A Zn atom (bonded to 4 O; 3.66 Å from the defect) at an O vacancy (charge +2; the missing O was bonded to 1 In and 2 Ga; nearest metals Ga at 2.4 Å, Zn at 2.7 Å, Ga at 2.7 Å, In at 2.8 Å and Zn at 2.8 Å) in amorphous InGaZnO4 (cooled at 3 K/ps) was studied in DFT-r2SCAN (remark: such values missed their lab check; a learned potential made the glass), where its ⁶⁷Zn quadrupolar coupling constant C_Q equals 21.7 MHz and its asymmetry parameter of the nuclear quadrupole interaction equals 0.23.